Cd2Pb3S3Se2 (R-3m) / PBEsol / calculated smallest direct gap 0.629 eV
Mo4N3 (C2/m) / r2SCAN / ΔH$_f$ -0.41 eV per atom